## LaPt2ZnSi2 [P-3m1]
AM05 results
remark: doubtful: it includes the strain energy of another functional's geometry
formation energy: -0.9 eV per atom

## AlB4P5 [R3m]
PBEsol results
formation energy: -0.3 eV per atom

## Ru2GaP [P4/mmm]
SCAN results
formation energy: -0.4 eV per atom

## Zr2ZnAl3 [R-3m]
r2SCAN results
formation energy: -0.6 eV per atom